dication [Pd(NH$_{3}$)$_{2}$(H$_{2}$O)$_{2}$]²⁺ in water, square planar, spin multiplicity 1 by ωB97M-V/SMD//B3LYP-D4 with no outer waters → lowest Wiberg bond order from Pd to ammonia 0.47, highest Wiberg bond order from Pd to ammonia 0.48, WBI(Pd–OH₂) 0.25
dication [Pd(NH$_{3}$)$_{3}$(H$_{2}$O)]²⁺ in water, square planar, spin multiplicity 1 by ωB97M-V/SMD//B3LYP-D4 with no outer waters → lowest Wiberg bond order from Pd to ammonia 0.39, highest Wiberg bond order from Pd to ammonia 0.46, WBI(Pd–OH₂) 0.25
[Pd(NH$_{3}$)$_{2}$(OH)(H$_{2}$O)]+ (solvent: water), square planar, spin multiplicity 1 by ωB97M-V/SMD//B3LYP-D4 with no outer waters → lowest Wiberg bond order from Pd to ammonia 0.36, highest Wiberg bond order from Pd to ammonia 0.45, Pd–OH Wiberg bond index 0.46, WBI(Pd–OH₂) 0.24